crystal, symmetry, system, functional, E_f [eV per atom]
CoDyO₃, Pnma, -, r2SCAN, -2.64
Li₄Mg, R3̄m, -, r2SCAN, -0.01
BaCaSb₄, Pm, -, r2SCAN+rVV10, -0.81
HfO₃₂Sn₁₅, Fmmm, -, B3LYP, -1.79
BiN₆₄Ta₆₃, Fm3̄m, -, r2SCAN, -0.94
ErTl7, P4/mmm, no spin, r2SCAN+rVV10, -0.12
Sc12Ni6Sn, Im-3, -, r2SCAN, -0.42
C₂Ti₂V, R3̄m, spin-unpolarized, r2SCAN, -0.72
Cu₉Sn₄Sr, I4/mcm, -, r2SCAN, -0.15
Co₃Ru, Fm3̄m, -, r2SCAN, 0.09
L12 NbZn₃, Pm3̄m, -, r2SCAN, -0.20
Sc4As3S, Cmmm, -, r2SCAN+rVV10, -1.77
Ir₂Tm, Fd3̄m, -, r2SCAN, -0.93
SSe₂Zn₃, Cc, -, r2SCAN, -0.89
BRuTa, Pmma, -, r2SCAN+rVV10, -0.68
O₇Sr₂Ta₂, Cmc2₁, -, r2SCAN+rVV10, -3.38